When MnNiV₂O₆ (P1̄) is calculated with PBE+U, the heat of formation is -2.08 eV atom⁻¹. When Au₂SO₄ (Fddd) is calculated with r2SCAN+D4, the heat of formation is -0.70 eV atom⁻¹. When LiLu₂ZnIn₂ (P6̄m2) is calculated with DFT (PBE), the heat of formation is -0.33 eV atom⁻¹. We ran DFT (r2SCAN) on Sc₂TaNbO₈ (P2) and found that its heat of formation is -3.46 eV atom⁻¹. We ran DFT (PBE) on C2Si5 (Imma) and found that its heat of formation is 0.31 eV atom⁻¹. When Na₄Mg₂CS₂ (P4/mmm) is calculated with DFT (r2SCAN), the heat of formation is -0.28 eV atom⁻¹. We ran MACE-MPA-0+D3(BJ) (machine-learned potential) on Sr2ZrSnO6 (P4/m) and found that its heat of formation is -2.99 eV atom⁻¹. We ran DFT (PBEsol) on Ti₂MnFe (P4/mmm) and found that its heat of formation is -0.39 eV atom⁻¹.